Computed values

At the PBEsol level, a vacancy on In's site in zinc-blende InP (F-43m) (charge -3) (remark: from a small supercell, whose images affect the defect strongly; a lower structure may have been missed; this charge state may not be the stable one) shows a distance of the 4 nearest-neighbour P atoms from the vacant lattice site of 2.20 Å.